| compound | symmetry | system | method | remark | result |
|---|---|---|---|---|---|
| Ba$_{4}$SbAsO | I4mm, tetragonal | - | r²SCAN+rVV10 | - | volume 34 Å³ per atom |
| NiMg$_{2}$O$_{4}$ | Imma, orthorhombic | - | r²SCAN+U | - | highest mode slope 5.5 cm-1/GPa; highest mode Gruneisen parameter 1.25; least Gruneisen parameter of modes from 50 cm-1 -0.32; bulk modulus 160 GPa |
| defect chalcopyrite CdIn2Te4 | I-4 | holes | r²SCAN with spin–orbit coupling | - | Seebeck coefficient at 600 K (doping 1e+18 per cm³) 560 μV/K; Seebeck coefficient at 600 K (doping 1e+19 per cm³) 367 μV/K; Seebeck coefficient at 600 K (doping 1e+20 per cm³) 196 μV/K; Seebeck coefficient at 600 K (doping 1e+21 per cm³) 69 μV/K |
| ZnAg$_{2}$SiTe$_{4}$ | I$\bar{4}$2m, tetragonal | - | HSE06 with spin–orbit coupling | - | undoped Seebeck coefficient with scattering by density of states (600 K) -542 μV/K; undoped Seebeck coefficient with scattering by density of states (900 K) -362 μV/K |
| Cu3VTe2S2 | Cmm2 | holes | r²SCAN with spin–orbit coupling | The undoped crystal's own electrons and holes change the coefficient by 10 μV/K or more up to 10¹⁸ per cm³ at 600 K and up to 10¹⁹ at 900 K, and the second set's often at heavier doping and lower temperature too. Those values hang on the gap, and on giving electrons and holes the same relaxation time. r2SCAN usually makes a gap too narrow | highest power factor over relaxation time (300 K) 6.0 ×10¹⁰ W/(m K² s); highest power factor over relaxation time (600 K) 20 ×10¹⁰ W/(m K² s); highest power factor over relaxation time (900 K) 36 ×10¹⁰ W/(m K² s) |
| GaIrFeTi | F$\bar{4}$3m, cubic | at T = 300 K | r2SCAN | - | frequency below which heat is carried (50%) 87 cm-1; frequency below which heat is carried (90%) 190 cm-1 |
| Ca7CuPt2O12 | C2 | - | r2SCAN | - | mean on site force constant (Ca) 126 N/m; mean on site force constant (Cu) 202 N/m; mean on site force constant (Pt) 717 N/m; mean on site force constant (O) 177 N/m |
| Zr$_{2}$ZnAg$_{2}$F$_{14}$ | C2/m, monoclinic | - | r²SCAN and HSE06 | - | strongest infrared line 452 cm-1; strongest infrared line's intensity 1178 km/mol; total infrared intensity 8030 km/mol; highest polar longitudinal frequency 666 cm-1 |
| SnCu$_{2}$BaSeS$_{3}$ | P1, triclinic | - | r²SCAN+rVV10 and r²SCAN | signs depend on the cell's orientation | piezoelectric stress coefficient (e11) 0.18 C/m²; piezoelectric stress coefficient (e12) 0.10 C/m²; piezoelectric stress coefficient (e13) -0.11 C/m²; piezoelectric stress coefficient (e14) 0.03 C/m²; piezoelectric stress coefficient (e15) -0.03 C/m²; piezoelectric stress coefficient (e16) 0.16 C/m² |
| strontium orthotellurate (Sr$_{3}$TeO$_{6}$) | P2$_{1}$/c, monoclinic | - | r2SCAN | - | rms displacement along one axis at 0 K (Sr) 0.041 Å; rms displacement along one axis at 0 K (Te) 0.028 Å; rms displacement along one axis at 0 K (O) 0.061 Å |
| lithium aluminum molybdate (LiAlMo$_{2}$O$_{8}$) | P$\bar{1}$, triclinic | hole-type charge carriers | r²SCAN with spin–orbit coupling | The holes are so heavy that they may hop rather than move in bands, which the calculation assumes | Seebeck coefficient at 600 K (doping 1e+18 per cm³) 860 μV/K; Seebeck coefficient at 600 K (doping 1e+19 per cm³) 662 μV/K; Seebeck coefficient at 600 K (doping 1e+20 per cm³) 463 μV/K; Seebeck coefficient at 600 K (doping 1e+21 per cm³) 266 μV/K |
| BiGa$_{2}$AlB$_{4}$O$_{12}$ | C2, monoclinic | - | r2SCAN | signs depend on the cell's orientation | piezoelectric strain coefficient (d34) -7.2 pC/N; piezoelectric strain coefficient (d36) 0.4 pC/N |